Cl-covered Ge(001)-2×1, reaction Ge2H6(g) + Cl* → GeH3* + GeH3Cl(g) (exchange with a surface group; the two bonds swap partners) at a surface Sn atom next to Ge, 2.56 nm² cell | RPBE//r2SCAN+rVV10 (remark: not checked against measurements) | adsorption energy before reaction, E(adsorbed) − E(separated): 0.62 eV
a bilayer of boron phosphide on MoSSe (Se-Mo-S from the bottom) in AbA Bc stacking, sites lettered from the bottom, anions in capitals, strained to a common lattice | LDA (remark: not checked against measurements) | E_v vs. top-surface vacuum level: -5.347 eV | E_CBM w.r.t. the vacuum above the top surface: -4.654 eV
reaction Mo(C6H6)2* → Mo(cyclo[CCHCHCHCHCH])(C6H6)* + H* on Mo(321) precovered with 10.8 O per nm², supercell area of 1.67 nm² | optB88-vdW//rev-vdW-DF2 (remark: the same calculation in rev-vdW-DF2 missed its lab check on clean surfaces' barriers; any barrier to entering the layer is left out) | transition-state level on the energy profile, with the gas-phase reactant as zero: -0.93 eV
Rh(111)/Si-terminated 3C-SiC(111) coincidence interface containing Mg, one solute per 0.75 nm² of interface, lattice-matched at 4:3 surface cells with a 30° twist, mismatch strain of 0.7% and 0.7% taken up by SiC | r2SCAN (remark: not checked against measurements; an idealized interface, with no sites tried inside the SiC; the conductor would break within itself first; includes a transfer of charge that parted faces wouldn't have) | free-surface segregation energy, solute on the SiC fracture surface, referenced to a substitutional site in bulk rhodium (negative if bound): -0.06 eV
alpha-quartz silicon(IV) oxide, S dopant on an O site adjacent to a B dopant on a Si site, energetically preferred configuration in each charge state | r2SCAN (remark: the supercell may bias an open shell's anisotropy; not checked against measurements) | formation energy sensitivity to equibiaxial tensile strain in the (001) plane for the defect with charge 0, ∂E_form/∂ε: -61 meV/% | strain sensitivity of the defect formation energy under [100] uniaxial tensile stress, signed minimum over orientations (q = 0): -76 meV/% | dE_f/dε for uniaxial stress ∥ [100] (ε > 0 in tension, q = 0, max. over orientations): 17 meV/%
nickel monosilicide (space group No. 62), Be dopant on a Si site | optB86b-vdW on r2SCAN geometries (remark: not checked against measurements) | Be impurity formation energy, referenced to bulk Be and bulk Si: 0.40 eV
adsorbate-free Pt(111), Co atom (in C5H5Co; bonded to 5 C, and to 3 Pt of the surface) of the adsorbed product of the step Co(C5H5)(CO)* → Co(C5H5)* + CO* (earlier: CoCp(CO)2 dissociates at its bond to CO), coverage 0.94 × 10¹⁴ cm⁻² | r2SCAN+rVV10 (remark: the program warned about the relaxation's electronic state; the product may have lower forms) | shortest Co-C bond distance: 2.04 Å | length of the longest cobalt–carbon bond: 2.05 Å | minimum adsorbate–substrate bond length d(Co–Pt): 2.42 Å | length of the longest bond from cobalt to surface platinum: 2.54 Å | vertical offset Δz from the highest non-H atom of the pre-adsorption surface: 1.9 Å
pristine Si(100) in the p(2×2) buckled-dimer reconstruction after an uptake of 1.7 HBr nm⁻², recoil ejection of H from the surface, single trajectory, H bonded to 1 surface Si atom and 0.64 Å lower than the highest atom, given 3.7 eV of kinetic energy along the outward normal, 1.18 nm² supercell, T = 0 K | r2SCAN molecular dynamics | restoring force on H at 2.14 fs: 2.96 eV/Å | restoring force on H at 4.96 fs: 2.43 eV/Å | restoring force on H at 9.24 fs: 0.78 eV/Å | restoring force on H at 15.34 fs: 0.30 eV/Å
ordered Hf0.5Zr0.5O2 (space group No. 7), Al dopant on a Hf site adjacent to an Al dopant on a Hf site, polar orthorhombic phase, Hf and Zr in alternate (001) planes, charge -1, spin 1/2, about C1 symmetry, nucleus: Zr with 7 O at 2.03 to 2.33 Å, 2.22 Å from the atom with the most spin | DD-PBE0 on HSE06 geometries (remark: this charge is never the stable one; the isotropic part lacks core polarization) | ⁹¹Zr anisotropic hyperfine coupling constant b (A∥ = a + 2b): -0.56 MHz
amorphous Ga-Zn-O with Ga:Zn = 1:5, O atom (neighbours Ga at 1.94 Å (which has 3 O), Zn at 1.99 Å (4 O), Zn at 2.04 Å (4 O), Zn at 2.05 Å (4 O); 3.47 Å from the defect) at an O vacancy holding one H (charge -1; as H on metal; the missing O was bonded to 1 Ga and 3 Zn; nearest metals Ga at 1.6 Å, Zn at 1.7 Å, Zn at 2.1 Å, Zn at 2.2 Å and Zn at 3.0 Å) | LAK ΔSCF on r2SCAN geometries (remark: not checked against measurements; a learned potential made the glass; it may ionize in a larger cell; metals trap two of the electrons, and in HSE06 such forms are almost never as stable as charge +1; without the cell's charged background, about 0.2 eV higher per unit of positive charge) | ΔE_B(O 1s) with respect to the pristine-film O average: -0.12 eV
Pca21 HfO2 with N replacing 1.56% of the anions and H replacing 1.56% of the anions, σ = 0, Hf32O62NH supercell | r2SCAN (remark: not checked against measurements) | unit-cell dimension a: 5.243 Å | lattice constant b: 5.029 Å | c-axis lattice parameter: 5.065 Å
non-crystalline In–Ga–Zn oxide with [In]:[Ga]:[Zn] = 3:1:2, In atom (bonded to 6 O; 3.59 Å from the defect) at interstitial H (charge -1; as H on metal; nearest metals In at 1.8 Å, Zn at 2.0 Å, Ga at 2.7 Å, In at 2.8 Å and Zn at 2.9 Å) | r2SCAN (remark: such values missed their lab check, which had only other elements; a learned potential made the glass; usually not the lowest form at this charge; includes a lasting rearrangement of the glass) | ¹¹⁵In quadrupole coupling C_Q (eQV_zz/h): 157 MHz | electric field gradient asymmetry parameter: 0.09
breakdown of Co(CH2CHCH2)(CO) already adsorbed on Co/Si-terminated CoSi2(110) into Co(CH2CHCH2)* and CO* | harmonic transition-state theory on rev-vdW-DF2 (remark: this method missed its lab check on barriers) | log10 of the forward rate constant in s⁻¹ at 200 °C: 11.5 | log10 of the forward rate constant in s⁻¹ at 300 °C: 11.7 | log10 of the forward rate constant in s⁻¹ at 400 °C: 11.9 | log10 of the reverse rate constant in s⁻¹ at 300 °C, per site at unit coverages: 2.2
GaN (P63mc) with In on 6.25% of the Ga sites (2.7×10²¹ cm⁻³), periodic array of neutral dopants, at the undoped r2SCAN lattice, no spin-orbit coupling | TASK on r2SCAN geometries (remark: the same calculation in HSE06 missed its lab check) | calculated energy gap change due to doping, between the band edges of host character: -0.156 eV
Sb-doped AlN (P63mc, 2.78% of N sites substituted, 1.3×10²¹ cm⁻³), periodic dopants in charge state q = 0, undoped lattice parameters from r2SCAN, w/o SOC | HSE06 on r2SCAN geometries (remark: not checked against measurements) | CB group velocity divided by that of the pristine host, corrected for supercell folding and taken at the level one electron per impurity atom would reach: 0.87 | spectral weight of the unfolded conduction band at the hypothetical E_F for n = N_dopant: 57 % | Sb character of the CB (at E_F for 1 e⁻ per dopant): 1.7 % | fraction of the conduction band on the replaced host atom prior to doping, at the filling level for one electron per dopant: 0.8 %
AlN, layered hexagonal, buckling suppressed by constraint, cation-site dopants Zn (8.33%) and Ti (8.33%), lattice-matched in plane to wurtzite (0001), biaxially strained by -2%, one SQS supercell (Al40Zn4Ti4N48) | r2SCAN (remark: not checked against measurements) | relative energy (wurtzite film = 0): 513.2 meV per formula unit